Calculated properties

InGaZnO4 (amorphous, low density, 4.75 g/cm³), Zn atom (bonded to 4 O; 3.09 Å from the defect) at interstitial H (charge +1; as a hydroxyl; nearest metals In at 2.6 Å, In at 2.6 Å, Zn at 2.8 Å, In at 2.8 Å and Zn at 3.0 Å) by LAK on r²SCAN geometries (remark: such values missed their lab check; a learned potential made the glass) => ⁶⁷Zn NMR quadrupolar coupling parameter C_Q -17.8 MHz
amorphous In-Ga-Zn-O (In:Ga:Zn = 1:1:2), Zn atom (bonded to 4 O at 1.96 to 2.06 Å), melt-quench model no. 3, without defects by r²SCAN (remark: such values missed their lab check; a learned potential made the glass) => ⁶⁷Zn NMR quadrupolar coupling parameter C_Q 11.9 MHz, EFG asymmetry parameter η 0.83
non-crystalline Ga-Zn oxide of metal composition Ga:Zn = 2:1, Zn atom (bonded to 5 O at 1.94 to 2.23 Å), melt-quench model no. 1, without defects by r²SCAN (remark: such values missed their lab check; a learned potential made the glass) => ⁶⁷Zn NMR quadrupolar coupling parameter C_Q -16.5 MHz, EFG asymmetry parameter η 0.43
non-crystalline In-Zn oxide of metal composition In:Zn = 1:2, Zn atom (bonded to 4 O; 3.58 Å from the defect) at interstitial H (charge +1; as a hydroxyl; nearest metals Zn at 2.5 Å, Zn at 2.6 Å, In at 2.6 Å, In at 2.6 Å and Zn at 2.8 Å) by r²SCAN (remark: such values missed their lab check; a learned potential made the glass) => ⁶⁷Zn NMR quadrupolar coupling parameter C_Q 19.2 MHz, EFG asymmetry parameter η 0.38
amorphous In-Ga-Zn-O (In:Ga:Zn = 2:1:1), Zn atom (bonded to 4 O; 3.41 Å from the defect) at interstitial H (charge -1; as a hydroxyl; nearest metals Ga at 2.3 Å, Ga at 2.4 Å, Zn at 2.6 Å, Zn at 2.6 Å and Zn at 2.6 Å) by r²SCAN (remark: such values missed their lab check; a learned potential made the glass; it may ionize in a larger cell; metals trap two of the electrons, and in HSE06 such forms are almost never as stable as charge +1; the sign means little, as η is near 1) => ⁶⁷Zn NMR quadrupolar coupling parameter C_Q -17.0 MHz, EFG asymmetry parameter η 0.96
amorphous In-Ga-Zn-O (In:Ga:Zn = 3:1:1), Zn atom (bonded to 5 O; to 4 O without the defect; 2.97 Å from the defect) at interstitial H (charge -1; as a hydroxyl; nearest metals Ga at 2.4 Å, Zn at 2.7 Å, Ga at 2.8 Å, Zn at 2.8 Å and Zn at 3.0 Å) by r²SCAN (remark: such values missed their lab check; a learned potential made the glass; it may ionize in a larger cell; metals trap two of the electrons, and in HSE06 such forms are almost never as stable as charge +1; includes a lasting rearrangement of the glass) => ⁶⁷Zn NMR quadrupolar coupling parameter C_Q 25.6 MHz, EFG asymmetry parameter η 0.49
amorphous In-Ga-Zn-O (In:Ga:Zn = 1:1:4), Zn atom (neighbours O at 1.97, 1.98 and 2.02 Å; H at 1.63 Å; nearest metal Zn at 2.63 Å; 1.63 Å from the defect) at an O vacancy holding two H (charge 0; as two H on metals; the missing O was bonded to 1 In and 3 Zn; nearest metals Zn at 1.9 Å, Zn at 2.1 Å, Zn at 2.3 Å, In at 2.6 Å and Zn at 3.1 Å) by HSE06 on r²SCAN geometries (remark: such values missed their lab check; a learned potential made the glass) => ⁶⁷Zn NMR quadrupolar coupling parameter C_Q 20.4 MHz, EFG asymmetry parameter η 0.11
amorphous In-Ga-Zn oxide (In:Ga:Zn = 1:3:6), Zn atom (bonded to 4 O; 2.96 Å from the defect) at an O vacancy (charge +2; the missing O was bonded to 1 Ga and 3 Zn; nearest metals Zn at 1.9 Å, Zn at 2.4 Å, Ga at 2.8 Å, Zn at 3.0 Å and Zn at 3.1 Å) by LAK on r²SCAN geometries (remark: such values missed their lab check; a learned potential made the glass) => ⁶⁷Zn NMR quadrupolar coupling parameter C_Q 33.8 MHz
non-crystalline Ga-Zn oxide of metal composition Ga:Zn = 1:2, Zn atom (bonded to 4 O; 3.38 Å from the defect) at interstitial H (charge -1; as a hydroxyl; nearest metals Ga at 2.3 Å, Zn at 2.3 Å, Zn at 2.4 Å, Zn at 2.6 Å and Zn at 2.7 Å) by r²SCAN (remark: such values missed their lab check; a learned potential made the glass; metals trap two of the electrons, and in HSE06 such forms are almost never as stable as charge +1; includes a lasting rearrangement of the glass) => ⁶⁷Zn NMR quadrupolar coupling parameter C_Q -19.9 MHz, EFG asymmetry parameter η 0.35
non-crystalline In-Zn oxide of metal composition In:Zn = 1:3, Zn atom (bonded to 4 O; 2.54 Å from the defect) at interstitial H (charge +1; as a hydroxyl; nearest metals Zn at 2.4 Å, Zn at 2.4 Å, Zn at 2.5 Å, Zn at 2.9 Å and Zn at 2.9 Å) by LAK on r²SCAN geometries (remark: such values missed their lab check; a learned potential made the glass) => ⁶⁷Zn NMR quadrupolar coupling parameter C_Q 30.1 MHz
non-crystalline In-Zn oxide of metal composition In:Zn = 1:1, Zn atom (neighbours O at 1.94, 1.97 and 2.11 Å; H at 1.77 and 1.79 Å; nearest metal In at 2.87 Å; 1.77 Å from the defect) at an O vacancy holding two H (charge 0; as two H on metals; the missing O was bonded to 3 In and 1 Zn; nearest metals Zn at 1.9 Å, In at 2.1 Å, In at 2.2 Å, In at 2.7 Å and Zn at 3.2 Å) by HSE06 on r²SCAN geometries (remark: such values missed their lab check; a learned potential made the glass) => ⁶⁷Zn NMR quadrupolar coupling parameter C_Q 24.4 MHz, EFG asymmetry parameter η 0.25
amorphous In-Ga-Zn-O (In:Ga:Zn = 1:3:2), Zn atom (bonded to 5 O; 2.36 Å from the defect) at interstitial H (charge -1; as a hydroxyl; nearest metals Zn at 2.4 Å, Zn at 2.5 Å, Zn at 2.8 Å, In at 2.9 Å and Ga at 2.9 Å) by HSE06 on r²SCAN geometries (remark: such values missed their lab check; a learned potential made the glass; metals trap two of the electrons, and in HSE06 such forms are almost never as stable as charge +1) => ⁶⁷Zn NMR quadrupolar coupling parameter C_Q -22.1 MHz
amorphous In-Ga-Zn-O (In:Ga:Zn = 2:1:3), Zn atom (bonded to 4 O; to 5 O without the defect; 2.19 Å from the defect) at an O vacancy (charge +2; the missing O was bonded to 1 In, 1 Ga and 2 Zn; nearest metals Zn at 2.1 Å, Zn at 2.2 Å, In at 2.4 Å, Ga at 2.5 Å and In at 3.0 Å) by r²SCAN (remark: such values missed their lab check; a learned potential made the glass) => ⁶⁷Zn NMR quadrupolar coupling parameter C_Q -10.5 MHz, EFG asymmetry parameter η 0.83
non-crystalline In-Zn oxide of metal composition In:Zn = 1:5, Zn atom (bonded to 4 O; 3.90 Å from the defect) at an O vacancy holding two H (charge 0; as two H on metals; the missing O was bonded to 1 In and 3 Zn; nearest metals Zn at 2.0 Å, Zn at 2.1 Å, In at 2.4 Å, Zn at 2.6 Å and Zn at 2.6 Å) by HSE06 on r²SCAN geometries (remark: such values missed their lab check; a learned potential made the glass) => ⁶⁷Zn NMR quadrupolar coupling parameter C_Q 19.2 MHz
amorphous In-Ga-Zn-O (In:Ga:Zn = 1:2:1), Zn atom (neighbours O at 1.91, 1.94 and 2.00 Å; H at 1.71 Å; nearest metal Ga at 2.86 Å; 1.71 Å from the defect) at an O vacancy holding two H (charge +2; as one H on metal and a hydroxyl; the missing O was bonded to 1 Ga and 3 Zn; nearest metals Zn at 1.8 Å, Zn at 1.9 Å, Zn at 2.1 Å, Ga at 2.4 Å and In at 3.4 Å) by r²SCAN (remark: such values missed their lab check; a learned potential made the glass) => ⁶⁷Zn NMR quadrupolar coupling parameter C_Q -17.1 MHz, EFG asymmetry parameter η 0.78
amorphous In-Ga-Zn-O (In:Ga:Zn = 3:1:2), Zn atom (bonded to 4 O at 1.92 to 2.29 Å), melt-quench model no. 4, without defects by r²SCAN (remark: such values missed their lab check; a learned potential made the glass) => ⁶⁷Zn NMR quadrupolar coupling parameter C_Q 34.6 MHz, EFG asymmetry parameter η 0.80
amorphous In-Ga-Zn-O (In:Ga:Zn = 2:2:1), Zn atom (bonded to 5 O at 2.00 to 2.25 Å), melt-quench model no. 3, without defects by LAK on r²SCAN geometries (remark: such values missed their lab check; a learned potential made the glass) => ⁶⁷Zn NMR quadrupolar coupling parameter C_Q 12.7 MHz